Computed values

With DFT (PBEsol), we obtain for BeHgGeSe$_{4}$ (space group I-4) a theoretical smallest direct gap of 0.817 eV.
With r2SCAN meta-GGA, we obtain for ScSbO$_{3}$ (space group R3m) (same cell size and shape as InSbO$_{3}$) a theoretical smallest direct gap of 4.067 eV.
With TASK, we obtain for K$_{2}$PbSnAs$_{2}$ (space group P3m1) a theoretical smallest direct gap of 1.112 eV.
With DD-PBE0, we obtain for PbMg$_{3}$SSe$_{3}$ (space group Pmm2) a theoretical smallest direct gap of 2.721 eV.
Calculations on MgZn$_{5}$SSe$_{5}$ (space group Cm) with DFT-LDA yield a theoretical smallest direct gap of 1.003 eV.
Calculations on ZrPtSn (space group F-43m) with HSE06 hybrid DFT yield a theoretical smallest direct gap of 2.163 eV.
Calculations on CsRb$_{2}$P (space group Fm-3m) with DFT (PBEsol) yield a theoretical smallest direct gap of 1.162 eV.
With DFT (PBEsol), we obtain for MgCdZnO3 (space group P3m1) (+1.5% uniaxial strain along [1-100], other dimensions held) a theoretical smallest direct gap of 0.506 eV.